First-principles data

Q: What does MACE-MPA-0 (machine-learned potential) give for B2Al8P2SbAs7 (Pm)?
A: The longitudinal speed of sound in a polycrystal is 5.899 km/s, the transverse speed of sound in a polycrystal is 3.058 km/s and the elastic Debye temperature is 366.0 K.

Task: estimate the LDA result for NbCoNi3Ag (R3m).
Answer: longitudinal speed of sound in a polycrystal 6.253 km/s, transverse speed of sound in a polycrystal 3.333 km/s and elastic Debye temperature 486.1 K

Task: estimate the PBEsol result for Fe6PdNi5 (Cmmm).
Answer: longitudinal speed of sound in a polycrystal 6.140 km/s, transverse speed of sound in a polycrystal 3.314 km/s and elastic Debye temperature 492.2 K

Q: What does r²SCAN give for NiPdAuZn (Pmmm)?
A: The longitudinal speed of sound in a polycrystal is 4.372 km/s, the transverse speed of sound in a polycrystal is 2.091 km/s and the elastic Debye temperature is 290.3 K.

Task: estimate the PET-OMat-S+D3(BJ) (machine-learned potential) result for SrCaGe (F-43m).
Answer: longitudinal speed of sound in a polycrystal 4.171 km/s, transverse speed of sound in a polycrystal 2.435 km/s and elastic Debye temperature 250.3 K

Q: What does PBEsol give for MnPt2Cu6 (C2/m) (remark: not the ground state)?
A: The longitudinal speed of sound in a polycrystal is 4.677 km/s, the transverse speed of sound in a polycrystal is 2.261 km/s and the elastic Debye temperature is 326.8 K.

Task: estimate the r²SCAN result for Fe3Co3Pt2 (Fmmm) (remark: doubtful: it relaxed to a cell whose proportions differ from the given one's by over 8%).
Answer: longitudinal speed of sound in a polycrystal 4.919 km/s, transverse speed of sound in a polycrystal 2.450 km/s and elastic Debye temperature 350.7 K

Task: estimate the PBEsol result for Zr3Fe (P4/mmm).
Answer: longitudinal speed of sound in a polycrystal 4.779 km/s, transverse speed of sound in a polycrystal 2.352 km/s and elastic Debye temperature 296.5 K

Task: estimate the HSE06 result for La6InPbGe (P-6).
Answer: longitudinal speed of sound in a polycrystal 3.096 km/s, transverse speed of sound in a polycrystal 1.524 km/s and elastic Debye temperature 159.1 K

Task: estimate the SevenNet-0 (machine-learned potential) result for Sc6Ga2O (Fm-3m).
Answer: longitudinal speed of sound in a polycrystal 5.980 km/s, transverse speed of sound in a polycrystal 2.594 km/s and elastic Debye temperature 330.4 K

Task: estimate the PBEsol result for Sr2AgBi (Fm-3m).
Answer: longitudinal speed of sound in a polycrystal 3.158 km/s, transverse speed of sound in a polycrystal 1.851 km/s and elastic Debye temperature 194.5 K

Q: What does MACE-MPA-0 (machine-learned potential) give for Y2FeGa6 (Fm-3m)?
A: The longitudinal speed of sound in a polycrystal is 4.465 km/s, the transverse speed of sound in a polycrystal is 2.468 km/s and the elastic Debye temperature is 310.7 K.